| Formula | System | Functional | Remark | Log10 of the uptake rate on Mo(110) over that on ZrO2 (250 °C) |
|---|---|---|---|---|
| bare Mo(110) versus hydroxylated monoclinic ZrO2(-111), with 4.5 bridging OH per nm² | initial uptake of MoO2Cl2 after the inhibitor butylphosphonic acid (100 Pa; a full layer wherever it stays), precursor at 10 Pa | transition-state theory on rev-vdW-DF2//r²SCAN+rVV10 (no better than guessing on published processes) | this method missed its lab check on sticking probabilities; first steps on ideal surfaces, not a film's selectivity; this approach missed its lab check on selectivity; uptake on ZrO2 is rough | -20.3 |